DFT results

Compound	System	Method	Remark	Δμ_spin of the ferromagnetic slab (coated − uncoated) [μB per molecule]
clean nickel (111) surface	ordered monolayer of the phosphonic acid C2H7O3P (R-PO(OH)2 → RPO3H* + ½ H2, R = ethyl), molecules packed at 3.21 per nm², 1 to a cell	rev-vdW-DF2	not checked against measurements; uncertain by about 0.2 μB	0.1
clean cobalt (0001) surface	ordered monolayer of the thiol C12H26S (R-SH → RS* + ½ H2, R = dodecyl), molecules packed at 5.44 per nm², 2 to a cell	BEEF-vdW on rev-vdW-DF2 geometries	not checked against measurements; uncertain by about 0.2 μB	-0.4